Relaxed structures from a DFT study of an N vacancy near the interface of Si3N4 on Si(111)

They can include metastable forms and reference structures, such as a clean host or a free molecule. Learned potentials proposed many of the starting structures, and made any amorphous part.

A periodic cell (H50N165Si344, net moment 1 μB), relaxed in HSE06:
559
Lattice="11.5491 13.3358 0 -11.5491 13.3358 0 -0.9832 0.6514 26.3475" pbc="T T T"
Si 1.613 3.391 0.493
Si -4.113 6.505 0.456
Si -0.404 6.68 0.475
Si 1.61 16.732 0.501
Si -4.114 19.841 0.452
Si -0.405 20.022 0.463
Si 3.613 6.924 0.559
Si 3.61 20.26 0.566
Si 1.781 23.519 0.649
Si -5.867 10.205 0.718
Si 1.781 10.182 0.666
Si 5.686 10.206 0.715
Si -0.323 13.654 0.728
Si 11.226 13.651 0.722
Si -6.265 16.936 0.7
Si 5.285 16.941 0.71
Si -8.059 13.526 0.768
Si 3.492 13.534 0.788
Si -2.23 10.236 0.933
Si -2.228 23.572 0.924
Si -2.2 3.383 0.995
Si -2.202 16.724 0.996
Si -4.061 13.52 1.147
Si 7.494 13.525 1.149
Si 1.648 5.687 1.185
Si 1.644 19.027 1.189
Si -0.233 8.997 1.263
Si -0.231 22.335 1.254
Si -4.074 8.851 1.39
Si 7.478 8.851 1.387
Si -7.867 9.1 1.453
Si 3.687 9.099 1.454
Si -9.972 12.397 1.486
Si -6.083 12.405 1.547
Si 1.576 12.4 1.496
Si 5.472 12.407 1.546
Si -6.102 19.099 1.521
Si 5.448 19.103 1.529
Si -2.22 5.662 1.595
Si -8.057 15.721 1.565
Si 3.49 15.731 1.578
Si -4.283 15.813 1.605
Si 7.266 15.816 1.611
Si -2.218 19.003 1.591
Si -0.218 2.411 1.712
Si -0.222 15.751 1.719
Si -2.114 12.426 1.797
Si 9.439 12.423 1.794
Si 1.675 5.688 3.665
Si -0.222 9.011 3.716
Si 1.673 19.026 3.671
Si -0.22 22.347 3.711
Si -4.098 8.978 3.791
Si 7.455 8.979 3.788
Si 3.642 9.051 3.813
Si 3.638 22.387 3.813
Si -2.195 5.709 3.932
Si -9.914 12.391 3.857
Si -6.061 12.408 3.886
Si 1.634 12.396 3.865
Si 5.492 12.41 3.886
Si -7.986 15.721 3.909
Si 3.561 15.729 3.921
Si -4.157 15.753 3.943
Si 7.392 15.755 3.947
Si -2.192 19.047 3.929
Si -6.032 19.082 3.883
Si 5.515 19.084 3.892
Si -0.238 2.379 4.021
Si -0.241 15.717 4.027
Si -2.119 12.389 4.078
Si 9.434 12.389 4.074
Si 1.698 7.903 4.532
Si 1.696 21.239 4.536
Si -0.226 4.626 4.648
Si 3.574 4.615 4.625
Si -2.146 7.947 4.618
Si -4.122 11.246 4.594
Si 7.432 11.247 4.592
Si -7.973 11.269 4.609
Si 3.579 11.271 4.607
Si 3.571 17.958 4.639
Si -2.143 21.284 4.617
Si -6.021 7.955 4.679
Si 5.532 7.953 4.672
Si -0.211 11.207 4.684
Si -9.871 14.587 4.737
Si -6.057 14.62 4.708
Si -2.213 14.638 4.749
Si 1.676 14.593 4.747
Si 5.49 14.624 4.712
Si 9.339 14.639 4.744
Si -4.125 17.959 4.711
Si -0.227 17.964 4.655
Si 7.422 17.961 4.718
Si -0.209 24.541 4.681
Si 1.697 7.903 6.924
Si 3.596 11.271 6.95
Si 1.696 21.24 6.93
Si -0.252 4.601 7.012
Si -2.169 7.934 6.981
Si 5.523 7.949 7.022
Si -6.031 7.95 7.031
Si -7.955 11.268 6.953
Si -4.136 11.272 6.968
Si -0.231 11.264 7.022
Si 7.421 11.275 6.965
Si -7.956 17.925 7.009
Si -0.252 17.939 7.021
Si 3.59 17.933 7.026
Si -2.165 21.272 6.981
Si -0.229 24.6 7.02
Si -4.106 4.611 7.06
Si -9.866 14.596 7.079
Si -6.032 14.614 7.057
Si -2.208 14.612 7.097
Si 1.68 14.603 7.091
Si 5.513 14.62 7.061
Si 9.344 14.615 7.09
Si -4.102 17.945 7.054
Si -0.231 6.819 7.748
Si 1.697 10.138 7.71
Si -2.196 10.169 7.702
Si -2.19 23.505 7.707
Si 1.694 23.473 7.718
Si 1.66 3.497 7.834
Si -4.109 6.836 7.793
Si 3.612 6.797 7.783
Si -6.046 10.181 7.799
Si 5.509 10.182 7.785
Si -11.806 13.506 7.837
Si -7.934 13.462 7.797
Si -0.258 13.506 7.842
Si 3.612 13.465 7.801
Si 3.607 20.141 7.805
Si -4.104 20.171 7.787
Si -0.23 20.157 7.76
Si -2.185 3.493 7.862
Si -4.136 13.479 7.867
Si 7.415 13.486 7.858
Si -6.012 16.838 7.854
Si -2.184 16.827 7.867
Si 1.658 16.842 7.855
Si 5.533 16.843 7.867
Si -2.201 10.168 10.022
Si 1.698 10.167 10.032
Si -2.192 23.506 10.03
Si 1.692 23.505 10.041
Si -4.132 6.819 10.141
Si -0.231 6.804 10.093
Si 3.633 6.761 10.145
Si 5.51 10.181 10.144
Si -7.914 13.45 10.13
Si 3.628 13.454 10.135
Si -0.229 20.144 10.107
Si -4.125 20.153 10.135
Si -2.199 3.467 10.24
Si 1.649 3.495 10.207
Si -6.05 10.178 10.163
Si -11.799 13.542 10.208
Si -0.252 13.538 10.213
Si 7.41 13.48 10.25
Si -5.975 16.827 10.239
Si -2.197 16.799 10.245
Si 1.647 16.844 10.233
Si 3.627 20.112 10.174
Si -4.142 13.467 10.264
Si 5.568 16.837 10.255
Si -0.251 9.068 10.684
Si -0.248 22.404 10.715
Si 3.579 9.003 10.795
Si -4.1 9.054 10.837
Si -7.932 15.681 10.829
Si 3.612 15.684 10.843
Si -4.094 22.39 10.83
Si 3.562 22.351 10.839
Si -2.188 5.728 10.865
Si -2.166 12.349 10.886
Si -9.852 12.384 10.875
Si 1.693 12.379 10.882
Si 9.38 12.359 10.877
Si -2.186 19.061 10.87
Si 1.688 5.727 10.974
Si 1.686 19.082 11.015
Si -0.273 2.431 11.118
Si -6.071 12.351 11.114
Si 5.487 12.358 11.092
Si -0.272 15.762 11.129
Si -5.991 19.041 11.089
Si 5.552 19.052 11.113
Si -4.096 15.668 11.164
Si 7.451 15.678 11.166
Si -0.275 9.053 12.966
Si -0.279 22.41 13.003
Si 3.508 9.011 13.098
Si -7.935 15.671 13.127
Si 3.602 15.679 13.142
Si -4.143 22.406 13.148
Si -2.189 5.79 13.185
Si -4.149 9.067 13.156
Si -2.153 12.311 13.211
Si 9.385 12.34 13.198
Si -9.877 12.444 13.211
Si 1.678 12.427 13.222
Si -2.188 19.123 13.19
Si 3.474 22.373 13.152
Si 1.783 5.754 13.35
Si 1.774 19.134 13.405
Si 5.426 12.327 13.521
Si -5.942 19.042 13.53
Si -0.293 2.563 13.558
Si -6.145 12.307 13.553
Si -4.071 15.617 13.642
Si 7.473 15.64 13.647
Si -0.291 15.885 13.57
Si 5.598 19.064 13.56
Si -2.175 8.031 13.862
Si -0.182 11.205 13.905
Si -2.18 21.367 13.872
Si -0.199 24.585 13.887
Si 1.552 8.007 13.966
Si -6.115 8.087 14.004
Si 5.457 8.055 13.979
Si -4.095 11.232 14.016
Si 7.46 11.24 14.003
Si -9.875 14.695 14.028
Si 3.443 11.096 14.092
Si 1.673 14.678 14.053
Si -7.892 17.797 14.076
Si 3.645 17.81 14.093
Si 1.526 21.394 14.078
Si -0.247 5.029 14.201
Si -8.16 11.113 14.173
Si -0.25 18.357 14.212
Si -3.905 4.655 14.344
Si -2.006 14.367 14.298
Si 9.533 14.395 14.292
Si -6.222 14.538 14.342
Si 5.326 14.552 14.344
Si -3.904 17.968 14.332
H -3.914 11.039 15.486
H 7.626 11.056 15.476
N -1.843 8.228 15.573
N 5.409 8.609 15.619
N -6.165 8.707 15.621
N -1.878 21.542 15.591
N 0.138 24.558 15.627
N 1.083 8.358 15.676
N 3.083 10.39 15.711
N 0.168 11.147 15.662
N -9.58 14.781 15.734
N -8.011 17.215 15.686
N 3.529 17.211 15.697
N -0.535 5.886 15.801
N -8.556 10.449 15.812
N 1.961 14.766 15.762
H -4.449 15.473 15.801
H 7.104 15.485 15.817
N -0.549 19.2 15.82
N 1.028 21.766 15.795
H -2.149 9.123 15.939
N -1.703 13.533 15.857
N 9.834 13.582 15.855
N -3.445 4.816 16.036
N -3.458 18.129 16.027
H -2.189 22.435 15.959
N -6.76 14.57 16.068
N 4.789 14.578 16.069
H 6.136 8.216 16.21
H -5.405 8.379 16.21
Si 1.429 10.005 16.214
Si -0.386 7.639 16.28
Si -8.198 15.579 16.306
Si 3.346 15.575 16.32
Si -0.429 20.946 16.312
Si 1.32 23.442 16.319
H -10.015 14.123 16.383
H 1.531 14.112 16.417
Si -1.821 5.052 16.649
Si 4.344 9.525 16.596
Si -7.252 9.573 16.629
Si -1.838 18.341 16.64
H -0.275 3.241 16.698
Si -0.604 12.333 16.657
H -0.296 16.522 16.685
Si -0.596 25.732 16.661
N -4.384 15.577 16.811
N 7.162 15.59 16.828
N -1.252 3.435 16.874
N -1.272 16.723 16.86
Si -2.785 13.344 17.206
Si 8.757 13.375 17.201
N -4.509 13.012 17.274
N 7.036 13.022 17.283
Si -4.442 17.27 17.261
Si 7.115 17.291 17.26
Si -7.52 17.73 17.277
Si 4.032 17.731 17.283
Si -5.602 14.489 17.381
Si 5.94 14.495 17.386
H 3.228 7.625 17.518
H -3.298 8.017 17.541
H 3.224 12.074 17.503
N -5.914 17.945 17.503
N 5.638 17.954 17.503
H 3.242 20.958 17.521
H -3.366 21.243 17.536
H -8.043 12.426 17.575
H 2 5.444 17.659
N 5.224 10.548 17.651
N -6.34 10.576 17.68
N -1.9 11.882 17.68
N -10.911 13.057 17.728
H 2.005 18.77 17.675
N -1.892 25.256 17.67
N 3.665 8.503 17.786
N 0.606 12.942 17.768
N 3.669 21.839 17.795
N -8.286 16.212 17.886
N 3.265 16.216 17.898
N 2.936 5.529 18.036
N -0.636 8.322 18.003
Si -4.95 11.511 18.045
Si 6.585 11.514 18.037
N 2.943 18.869 18.041
N -0.71 21.496 18.043
N 0.985 23.74 18.019
N -1.917 5.927 18.137
H -11.258 13.885 18.203
N -1.992 19.156 18.151
Si -1.893 2.737 18.289
H 0.157 13.69 18.299
Si -1.906 16.045 18.29
Si -2.201 7.562 18.386
N -2.16 14.365 18.436
N 9.382 14.397 18.429
Si -2.278 20.784 18.391
N 7.828 10.38 18.539
N 3.017 11.826 18.463
N -8.341 12.159 18.506
N -3.347 3.669 18.633
N -3.722 10.378 18.551
N -3.375 16.946 18.643
Si -10.005 11.939 18.708
Si 1.357 11.78 18.845
H -1.515 18.713 18.927
H -1.579 5.439 18.957
Si 0.136 9.572 19.025
N -6.419 14.775 19.018
N 5.115 14.768 19.022
Si 0.079 22.682 19.037
Si 4.402 11.083 19.139
Si -2.323 24.562 19.14
H 0.14 3.541 19.176
Si -7.109 11.16 19.176
Si -2.335 11.221 19.173
H 0.169 16.807 19.158
Si -7.106 8.386 19.306
Si 4.444 8.363 19.302
N -0.591 2.896 19.441
N -5.414 8.122 19.386
N 5.787 12.071 19.444
Si -7.786 15.899 19.45
N -0.607 16.226 19.439
N -5.414 21.441 19.366
N -5.681 12.076 19.482
H -4.225 14.437 19.538
H 7.325 14.45 19.538
Si 3.763 15.906 19.463
Si 3.064 5.582 19.746
Si -4.205 9.266 19.696
Si -4.212 22.595 19.677
Si 3.079 18.921 19.751
Si -2.873 14.015 19.948
Si 8.678 14.02 19.935
H -9.913 15.094 19.923
N -3.055 7.808 19.992
H 1.703 14.938 19.963
N -3.071 21.124 19.992
N -1.215 23.502 20.002
N 3.696 7.124 20.149
N -1.262 10.158 20.055
Si -3.754 4.187 20.177
Si -5.977 13.589 20.174
Si 5.547 13.577 20.175
Si -3.761 17.511 20.176
N 3.705 20.47 20.153
N -4.933 5.425 20.3
N 1.238 9.087 20.305
N -7.429 9.818 20.266
N 4.147 9.782 20.281
N -2.975 12.346 20.338
N 8.565 12.341 20.307
N -7.491 17.506 20.271
N 4.067 17.508 20.279
N -4.941 18.753 20.29
N -10.046 11.969 20.442
N 1.175 22.342 20.352
N 1.506 6.136 20.525
Si -4.694 7.024 20.474
N -9.105 15.323 20.494
N 2.459 15.328 20.518
N 1.527 19.45 20.538
Si -4.707 20.35 20.471
N 1.462 12.037 20.557
Si 2.189 7.72 20.806
H -2.459 7.919 20.816
Si 2.199 21.032 20.83
H -2.464 21.23 20.809
N -2.261 4.532 20.936
N -2.27 17.864 20.936
Si -1.175 3.163 21.011
Si -1.178 16.5 21.006
N -4.347 9.947 21.233
N 7.194 9.942 21.214
N -2.386 15.163 21.156
N 9.169 15.16 21.151
N -4.784 16.579 21.232
N 6.771 16.575 21.22
Si -6.046 17.757 21.221
Si 5.512 17.76 21.225
N -7.183 12.964 21.271
N 4.359 12.984 21.292
Si 1.368 10.51 21.421
Si 1.356 23.825 21.368
Si -8.787 12.516 21.618
N -4.985 13.998 21.568
N 6.575 13.981 21.555
Si -3.808 11.555 21.737
Si 7.731 11.556 21.713
Si 2.769 12.527 21.671
N 0.332 3.929 21.784
Si -1.353 10.099 21.814
N 0.323 17.261 21.788
Si -1.343 23.446 21.78
Si 0.657 5.59 21.897
Si 0.657 18.918 21.901
Si 3.771 9.64 22.035
Si -7.787 9.653 22.032
Si -3.944 15.305 21.974
Si 7.608 15.298 21.962
N -5 7.362 22.149
N -5.007 20.692 22.143
Si -9.467 15.304 22.206
Si 2.095 15.306 22.231
N -8.814 10.94 22.334
N 2.691 8.276 22.369
N 2.764 10.94 22.36
N 2.715 21.605 22.378
Si -2.115 5.043 22.527
N -0.843 6.217 22.531
N 0.143 10.401 22.545
Si -2.118 18.378 22.524
N -0.846 19.554 22.52
Si -4.943 22.314 22.545
N 0.141 23.78 22.514
Si -4.946 8.983 22.555
N -2.433 11.175 22.635
Si -6.064 13.147 22.574
Si 5.492 13.154 22.581
N -2.434 24.514 22.594
N -1.955 8.7 22.791
N -9.123 13.685 22.768
N 2.438 13.694 22.815
N -1.944 22.045 22.756
N -6.357 18.328 22.87
N 5.202 18.33 22.874
N -5.025 11.9 23.014
N 6.519 11.891 23.004
H 2.6 5.489 23.095
N 5.078 9.534 23.072
N -6.475 9.555 23.064
H 2.588 18.818 23.122
N -10.939 15.274 23.186
N 0.617 15.278 23.2
N -3.484 5.51 23.329
N 1.681 5.887 23.276
N -8.21 16.035 23.25
N 3.349 16.047 23.268
N -3.489 18.846 23.325
N 1.671 19.227 23.287
N -1.592 3.615 23.398
Si -5.078 6.119 23.391
N -1.597 16.954 23.404
Si -5.085 19.45 23.388
Si 0.107 3.541 23.487
Si 0.1 16.876 23.493
Si -1.078 7.474 23.67
N -3.736 15.246 23.671
N 7.815 15.246 23.66
Si -1.074 20.821 23.651
Si 1.961 7.543 23.773
Si -2.656 9.927 23.818
Si 1.962 20.885 23.775
Si -2.647 23.271 23.786
N -6.587 13.915 24.017
N 4.981 13.927 24.026
Si -8.25 14.421 24.028
Si -7.149 17.193 24.003
Si 4.413 17.205 24.012
N -4.277 9.542 24.095
Si -5.616 10.662 24.073
Si 5.938 10.653 24.068
Si 3.317 14.44 24.058
N 0.416 21.552 24.133
N -4.262 22.878 24.076
N 0.415 8.194 24.162
Si 0.177 9.927 24.204
Si 0.182 23.287 24.172
Si -2.418 2.671 24.582
Si -5.19 14.868 24.563
Si 6.372 14.881 24.568
Si -2.42 16.011 24.588
N -1.387 10.16 24.937
Si -10.956 15.06 24.894
Si 0.599 15.069 24.908
N -5.942 16.327 24.88
N 5.617 16.337 24.89
N -1.384 23.512 24.905
Si -3.192 5.698 25.011
H 3.895 7.981 24.955
H -9.528 11.193 24.96
H 2.02 11.173 24.973
Si -3.191 19.04 25.005
H 3.886 21.329 24.963
N -1.868 6.866 25.147
N -1.866 20.214 25.131
N 0.634 3.499 25.161
N -4.81 6.452 25.157
N 2.959 7.651 25.164
H -6.616 12.256 25.224
H 4.955 12.255 25.223
N 0.631 16.844 25.168
H -5.257 17 25.215
H 6.3 17.01 25.232
N -4.811 19.791 25.152
N 2.954 20.987 25.171
N -1.189 1.476 25.345
N 1.125 10.821 25.281
H -1.416 11.091 25.332
H -8.171 18.907 25.32
H 3.387 18.918 25.329
N 1.128 24.166 25.264
H -1.42 24.439 25.31
N -6.499 11.255 25.383
N 5.062 11.253 25.38
N -9.387 14.337 25.381
N 2.172 14.358 25.404
N -1.188 14.818 25.354
N -7.668 18.032 25.391
N 3.889 18.042 25.4
N -3.003 4.032 25.596
H -3.887 13.323 25.605
H 7.676 13.338 25.608
N -3.004 17.376 25.598
H -3.407 11.274 25.843
H 8.144 11.275 25.835
N -4.477 14.102 25.864
N 7.094 14.122 25.869
